CuMgScSe3 [P21/m]
functional: r2SCAN meta-GGA
electron density-of-states effective mass: 0.88 m_0
effective density of states in the conduction band at room temperature: 2.1e+19 cm^-3
E_CB2 − E_CB1: 0.27 eV
mh*: 0.70 m_0
mh* (DOS): 2.1 m_0
VB effective density of states at room temperature: 7.6e+19 cm^-3

MgCo2V2O8 [C2/m]
functional: r²SCAN+U
electron density-of-states effective mass: 13 m_0
effective density of states in the conduction band at room temperature: 1.1e+21 cm^-3
E(next same-spin CB) − E(lowest CB): 0.00 eV
mh*: 4.4 m_0
mh* (DOS): 4.8 m_0
VB effective density of states at room temperature: 2.6e+20 cm^-3

BiSb3Se6 [P2_1/m]
functional: r²SCAN+rVV10
electron density-of-states effective mass: 0.37 m_0
effective density of states in the conduction band at room temperature: 5.5e+18 cm^-3
E_CB2 − E_CB1: 0.18 eV
mh*: 0.71 m_0
mh* (DOS): 1.2 m_0
VB effective density of states at room temperature: 3.3e+19 cm^-3

ordered Rb0.5Li1.5S [C2/m]
functional: r2SCAN meta-GGA
electron density-of-states effective mass: 0.40 m_0
effective density of states in the conduction band at room temperature: 6.3e+18 cm^-3
E_CB2 − E_CB1: 0.94 eV
mh*: 2.0 m_0
mh* (DOS): 6.6 m_0
VB effective density of states at room temperature: 4.2e+20 cm^-3